Computed values

Y3Se4 (No. 166) was studied in r2SCAN+rVV10, where its enthalpy of formation equals -2.09 eV per atom.